Calculated properties

At the HSE level, CuAl2-type Ta2Ni(100) (No. 140) (slab thickness = 9.2 Å) (remark: doubtful: it includes the strain energy of another functional's geometry) shows a specific surface energy of 2.97 J/m².
According to HSE03, rhombohedral Hg2Zn3Se4Te(010) (No. 160) (slab thickness = 8.4 Å) (remark: doubtful: it includes the strain energy of another functional's geometry) has a specific surface energy of 0.19 J/m².
At the r²SCAN level, monoclinic Ta4W3Mo4(100) (No. 12) (slab thickness = 14.3 Å) shows a specific surface energy of 3.38 J/m².
At the MACE-MPA-0 (machine-learned potential) level, the (100) surface of Sr2MgRhO6 (I4/m) (8.3 Å film) (remark: not the ground state) shows a specific surface energy of 1.02 J/m².
At the HSE level, the (110) surface of Mg4Cu5Zn (P4/mmm) (8.7 Å film) (remark: doubtful: it includes the strain energy of another functional's geometry) shows a specific surface energy of 0.99 J/m².
At the HSE level, the (11-20) surface of La2CuZnSi2 (P-6m2) (6.2 Å film) (remark: doubtful: it includes the strain energy of another functional's geometry) shows a specific surface energy of 1.32 J/m².
According to r2SCAN+rVV10, hexagonal Co3Ni3Cu(10-10) (No. 176) (slab thickness = 11.3 Å) (remark: doubtful: it includes the strain energy of another functional's geometry) has a specific surface energy of 2.77 J/m².
According to HSE, cubic CaYAuGe(110) (No. 216) (slab thickness = 10.1 Å) (remark: doubtful: it includes the strain energy of another functional's geometry) has a specific surface energy of 0.79 J/m².
According to GGA-PBEsol, hexagonal Mg2Ga(0001) (No. 194) (slab thickness = 14.4 Å) has a specific surface energy of 0.63 J/m².
According to SevenNet-0 (machine-learned potential), the (001) surface of CoPd2 (Immm) (12.1 Å film) has a specific surface energy of 1.41 J/m².
At the TM level, the (100) surface of TlSe-type InGaTe2 (I4/mcm) (16.5 Å film) (remark: doubtful: it includes the strain energy of another functional's geometry) shows a specific surface energy of 0.27 J/m².
According to r²SCAN, tetragonal La3RhSe2(100) (No. 139) (slab thickness = 8.5 Å) has a specific surface energy of 0.93 J/m².
According to HSE, cubic MgZrPdCu(110) (No. 216) (slab thickness = 9.1 Å) (remark: doubtful: it includes the strain energy of another functional's geometry) has a specific surface energy of 1.45 J/m².
According to r2SCAN+SOC, monoclinic VPt4Pd2(100) (No. 12) (slab thickness = 8.6 Å) (remark: doubtful: it includes the strain energy of another functional's geometry) has a specific surface energy of 2.13 J/m².
According to GGA-PBEsol, the (11-20) surface of CoPd3Ni3 (R3m) (3.9 Å film) has a specific surface energy of 2.18 J/m².
At the r2SCAN+rVV10 level, cubic FeRhPdZn(110) (No. 216) (slab thickness = 8.4 Å) shows a specific surface energy of 2.09 J/m².
At the LDA level, monoclinic K2HgSeTe(010) (No. 11) (slab thickness = 9.1 Å) (remark: doubtful: it includes the strain energy of another functional's geometry) shows a specific surface energy of 0.34 J/m².
At the GGA-PBEsol level, the (100) surface of CaPt2GeSi (P4/nmm) (12.7 Å film) shows a specific surface energy of 0.98 J/m².
According to LDA, monoclinic Ca2Ir2InSn3(010) (No. 8) (slab thickness = 10.8 Å) (remark: doubtful: it includes the strain energy of another functional's geometry) has a specific surface energy of 1.44 J/m².
According to LDA+U, monoclinic Ca2Ti2SnO8(110) (No. 12) (slab thickness = 10.5 Å) (remark: doubtful: it includes the strain energy of another functional's geometry) has a specific surface energy of 1.22 J/m².
According to GGA-PBEsol, tetragonal Y5CuGa4(101) (No. 123) (slab thickness = 13.7 Å) has a specific surface energy of 1.39 J/m².
At the r²SCAN level, the (110) surface of Ba5AgZn4 (P4/mmm) (5.7 Å film) shows a specific surface energy of 0.45 J/m².
At the rMS-RPBEl level, monoclinic Ni4Au2Si7(001) (No. 12) (slab thickness = 7.5 Å) (remark: doubtful: it includes the strain energy of another functional's geometry) shows a specific surface energy of 1.86 J/m².
According to BEEF-vdW, the (110) surface of Sc5MnCu4 (P4/mmm) (9.0 Å film) (remark: doubtful: it includes the strain energy of another functional's geometry) has a specific surface energy of 1.26 J/m².